When rock-salt HfN (Fm-3m) is calculated with r²SCAN, the formation energy is -1.88 eV/atom. As measured, it has a formation enthalpy of -88.24 kcal/mol (cubic). When CsS2 (I4/mmm) is calculated with GGA-PBE (remark: doubtful: it includes the strain energy of another functional's geometry), the formation energy is -0.55 eV/atom. When Mg4NiAg3Sb4 (P-43m) is calculated with GGA-PBEsol, the formation energy is -0.30 eV/atom. When AlB2-type ScB2 is calculated with r²SCAN, the formation energy is -0.90 eV/atom. In experiments on it, the formation enthalpy is -307 kJ/mol (AlB2 type, solution calorimetry). When RbLuTe2 (R-3m) is calculated with LDA (remark: doubtful: it includes the strain energy of another functional's geometry), the formation energy is -1.32 eV/atom. When RbNa3Br4 (Pm-3m) is calculated with LDA, the formation energy is -1.78 eV/atom. When NbVC (P3m1) is calculated with PET-OMAD-S (machine-learned potential), the formation energy is -0.49 eV/atom. When ScAlGaN3 (P3m1) is calculated with PET-MAD-S 1.6 (machine-learned potential), the formation energy is -1.26 eV/atom. When SiC (P6_3/mmc) is calculated with r²SCAN (remark: doubtful: it includes the strain energy of another functional's geometry), the formation energy is 0.50 eV/atom. As measured, SiC (cubic, F-43m) has a formation enthalpy of -65 kJ/mol. We ran r²SCAN on TiTaAg2 (P-6m2) and found that its formation energy is 0.28 eV/atom. When InBNSb (R3m) is calculated with LDA, the formation energy is -0.01 eV/atom. When Na4I3Br (Pm-3m) is calculated with GGA-PBEsol, the formation energy is -1.47 eV/atom.